Compound & Space group & Case & Method & Phonon-limited electrical resistivity at 300 K [μΩ·cm] & r2SCAN electron mean free path at 300 K, including any spin-orbit correction [nm] \\
\hline
AlScSi & Cmcm & spin-orbit: if heavy & phonons alone in r²SCAN, at 300 K & 16.47 & 12.7 \\